First-principles data

r2SCAN+rVV10 predicts that the reaction Cl* + Si2H6 → SiH3* + SiH3Cl on Si₀.₅Ge₀.₅(100)-2×1 surface with one chlorine atom bonded to each end of every dimer (1.22 nm² cell) (remark: one random arrangement of the alloy) has a length of the new Si-Ge bond in the product of 2.39 angstrom.

r2SCAN+rVV10 gives the reaction Si3H8(g) → SiH(SiH3)2* + H* (dissociative adsorption) at neighbouring atoms of two dimers in one row (bare Ge and bare Ge) on 2×1-reconstructed clean Ge(001) (2.56 nm² cell) a Si-Ge bond length of the newly formed bond in the product of 2.38 angstrom and a H-Ge bond length of the newly formed bond in the product of 1.54 angstrom.

r2SCAN+rVV10 predicts that the reaction SiHCl3(g) → SiHCl2* + Cl* (dissociative adsorption; SiHCl2 goes to the Ge atom and Cl to the Si atom) at the two atoms of one dimer (bare Si and bare Ge) on strained Si₀.₇₅Ge₀.₂₅(001)-(2×1):H, lattice-matched in plane to Si (−1.0%), with the reaction site excluded from the H coverage (2.36 nm² cell) (remark: one random arrangement of the alloy) has a Si-Ge bond length of the newly formed bond in the product of 2.37 angstrom and a Cl-Si bond length of the newly formed bond in the product of 2.08 angstrom.